First-principles data

K2MoNaO5 [Pbcm]
functional: r2SCAN+U
mean atomic volume: 17 Å³/atom

AcLaN12Y10 [P4mm]
functional: r²SCAN
mean atomic volume: 16 Å³/atom

Bi4La4Mg3Mn [P-42m], (201) slab
functional: RPBE
RPBE ΔE_ads(*N): -1.33 eV

MgRhSn2 [C2/m], (10-1) surface
functional: r²SCAN
γ_surf: 0.9 J/m²

Ba2Ta2O7 [Cmcm], (010) surface
functional: r²SCAN
IP: 7.1 eV

C6N22Si6Zr21 [R-3m]
functional: r²SCAN
net magnetic moment μ: 0.0 μB/atom

Cr3Cu2IrSe8 [P4332], (100) slab
functional: r²SCAN
γ_surf: 0.7 J/m²

Ac5O12Rh2 [C2/m]
functional: r²SCAN
formation energy from the elements: -2.8 eV/atom